When the (100) surface of Na2Au (space group I4/mcm) (14.8 Å thick film) is calculated with DFT-PBE, the ⟨d_NN⟩ is 2.960 angstrom, the film thickness (nucleus to nucleus) is 13.90 angstrom and the min. internuclear distance is 2.842 angstrom.
When the (11-20) surface of HfSi (space group P63/mmc) (9.3 Å thick film) is calculated with DFT-PBEsol, the work function is 4.43 eV.
We ran PBEsol+D3(BJ) on In2GaAl3P3As3 (space group Cm) and found that its calculated electronic band gap is 1.28 eV.
Experiment gives PbSe (Fm-3m) an electron affinity of 4.2 eV. We ran HSE06@PBE on the (001) surface of rock salt PbSe (15.5 Å thick film) and found that its electron affinity is 3.66 eV.
We ran r2SCAN+D3(BJ) on the (100) surface of KIn4 (space group I4/mmm) (9.9 Å thick film) and found that its work function is 3.55 eV.
We ran SevenNet-0 (machine-learned potential) on Li2BaSrF6 (space group P4/mmm) and found that its stiffness matrix element C44 is 36.39 GPa.
We ran HSE06@PBE on the (010) surface of SrCaSi (space group Pnma) (9.8 Å film) and found that its electron affinity is 2.33 eV.
We ran DFT-r2SCAN on the (101) surface of Zr2Ir (space group I4/mcm) (8.5 Å thick film) and found that its electronic density of states near the Fermi level (within about 0.2 eV) is 0.977 states/eV per atom.
We ran DFT-PBE on Pb5S4Se (space group Immm) and found that its calculated electronic band gap is 0.47 eV.
We ran DFT-PBE on the (100) surface of LiFeP (space group P4/nmm) (9.2 Å thick film) (remark: doubtful) and found that its ⟨d_NN⟩ is 2.321 angstrom, its film thickness (nucleus to nucleus) is 7.396 angstrom and its min. internuclear distance is 2.138 angstrom.
As measured, the (110) surface of InSb (F-43m) has an ionisation energy of 4.84 eV (single crystal, (110) face, 1x1 surface). When the (110) surface of zinc blende InSb (4.6 Å thick film) is calculated with DFT (LDA), the ionization potential is 4.96 eV.
When Nb3V2N5 (space group Amm2) is calculated with PET-OMAD-S (machine-learned potential), the formation enthalpy is -1.32 eV/atom.
When NiAg3Cu4 (space group Cm) is calculated with PW91, the electronic density of states near the Fermi level (within about 0.4 eV) is 0.451 states/eV per atom.
We ran DFT-PBE on CoNiSi4 (space group P4/mmm) and found that its lattice parameter a is 3.807 angstrom and its c is 5.380 angstrom.
When As (R-3m) is measured, the work function is 3.75 eV (photoelectric). We ran DFT-PBE on the (11-20) surface of α-As (9.5 Å thick film) and found that its work function is 4.74 eV.
When a neutral Mo vacancy (site 3 of 4) in TiMo2SiC4 (space group P3m1) (48-atom cell, from the pure elements) is calculated with PET-MAD-S 1.6 (machine-learned potential), the E_f is 3.15 eV.
When the (001) surface of MoSi2-type Au2Al (space group I4/mmm) (17.4 Å thick film) is calculated with DFT (LDA) (remark: doubtful: it includes the strain energy of another functional's geometry), the surface energy is 1.71 J/m^2.
When a Cu dopant on an Ir site in PdCoIr2Si8 (space group Cmmm) (1 out of 4) is calculated with PW91 (remark: doubtful: it includes the strain energy of another functional's geometry), the ΔE_sub is 2.09 eV.
We ran optB88-vdW on GeSb2S2Te2 (space group R3m) (remark: doubtful: the gap is so narrow that the bands may be crossed or inverted) and found that its calculated smallest valence-to-conduction band gap at the same k-point is 0.081 eV.
We ran SevenNet-l3i5 (machine-learned potential) on a Se dopant on a S site in wurtzite ZnS (space group P63mc) (1 out of 18) and found that its ΔE_sub is 0.27 eV.
We ran DFT-PBEsol on a neutral C monovacancy (site 1 of 3) in Ti8C5 (space group R-3m) (supercell of 26 atoms, under titanium-rich conditions) and found that its E_f is 0.80 eV.
We ran PET-OMAD-S (machine-learned potential) on SnGe3S6Se2 (space group R-3m) and found that its modulus of rigidity (Hill average) is 31.48 GPa, its isotropic Young's modulus in the Voigt–Reuss–Hill (VRH) scheme is 77.63 GPa, its stiffness matrix element C11 is 97.73 GPa, its stiffness matrix element C12 is 26.76 GPa, its stiffness matrix element C13 is 21.64 GPa and its stiffness matrix element C33 is 100.8 GPa.
When a (0001)-cut slab of Te (~8 Å thick) is calculated with DFT-PBEsol, the calculated electronic band gap is 0.00 eV.
We ran DFT-HSE06 on a neutral As vacancy (site 2 of 2) in Al2AsSb (space group Cm) (32-atom cell) (remark: doubtful) and found that its total magnetic moment per cell is 0.000 μ_B and its maximum local spin moment is 0.000 μ_B.
When a sheet of Hf2TiSe6 (space group C2/m) (1 layer) is calculated with DFT (LDA), the work function is 5.49 eV.
We ran DFT-PBEsol on a 2D slab of Zn3SiGe2Cl18 and found that its calculated electronic band gap is 2.39 eV.
When BiSb3Te6 (space group Cm) is calculated with MACE-MPA-0+D3(BJ) (machine-learned potential), the mean atomic volume is 32.2 Å3/atom.
We ran MS2 on glaserite-type K3NaCr2O8 and found that its calculated maximum gap around the Fermi energy is 3.188 eV and its calculated occupied-unoccupied gap is 3.188 eV.
When Ba2MnFeO6 (space group P4/mmm) is calculated with PET-OMat-S (machine-learned potential), the modulus of rigidity (Hill average) is 74.68 GPa, the isotropic Young's modulus in the Voigt–Reuss–Hill (VRH) scheme is 183.2 GPa, the stiffness matrix element C11 is 187.4 GPa, the stiffness matrix element C12 is 69.34 GPa, the stiffness matrix element C13 is 74.87 GPa and the stiffness matrix element C33 is 192.4 GPa.
When a P dopant on a S site (site 3 of 3) in TiSnS3Te (space group P3m1) (16.7% P-doped, at a (0001) biaxial strain of -0.5% (ordered structure's axes)) is calculated with DFT (LDA), the electronic density of states near the Fermi level (within about 0.4 eV) is 0.326 states/eV per atom.
When neutral interstitial Na in CsNaH2O2 (space group Pm) (48-atom host supercell, chemical potentials taken from the elemental phases) is calculated with MS2 (remark: doubtful: it includes the strain energy of another functional's geometry), the E_f is 0.40 eV.
When TiSiC2 (space group P63mc) is calculated with PET-OMAD-S (machine-learned potential) (remark: without LO-TO splitting), the highest phonon wavenumber at q = 0 (without LO–TO splitting) is 784 cm-1.